Simulation summary

r2SCAN run on tetragonal GaNi2Si(110) (P4/mmm), film 7.9 angstroms in thickness finished: average distance from each atom to its closest neighbor = 2.367 angstrom, slab thickness between the outermost nuclei = 6.189 angstrom, smallest interatomic separation = 2.287 angstrom
r2SCAN+D4 run on monoclinic lanthanum metaborate (C2/c), point defect H_O (site 1 of 3), 1/36 substitution finished: ΔE_sub = 6.92 eV
r2SCAN run on monoclinic VZr2N2 (C2/m) finished: smallest interatomic separation = 1.973 angstrom
LDA run on Y3CuAl3Si2 (P-62m), (10-10) surface, 5.9 Å film (remark: doubtful: it includes the strain energy of another functional's geometry) finished: surface energy = 1.48 J/m²